Simulation summary

Q: What does r²SCAN ΔSCF give for the metal atom (of those within 4 Å) whose 1s level changes most at interstitial H (charge +1) in amorphous InGaZnO4 (cooled at 3 K/ps) (remark: not checked against measurements; a learned potential made the glass; without the cell's charged background, about 0.2 eV higher per unit of positive charge; some sites include a lasting rearrangement of the glass)?
A: The In 3d BE shift vs. the defect-free film's In mean (average of the 7 sites with 5 O as bonded neighbors) is 0.39 eV and the In 3d BE shift vs. the defect-free film's In mean (average of the 8 sites with 6 O as bonded neighbors) is 0.09 eV.